First-principles data

bare GaAs(110) surface, surface Ga atom (bonded to 3 As, and to Cl of the adsorbate; 0.2 Å below the adsorbate-free surface's top heavy atom) beside reacted Cl2 (split into Cl (on As) and Cl (on Ga)), coverage 0.74 × 10¹⁴ cm⁻² by PBEsol ΔSCF on r2SCAN+rVV10 geometries (remark: its lab check passed, but had no case like this; other products may be lower) → XPS chemical shift of Ga 2p3/2 from the substrate component 0.14 eV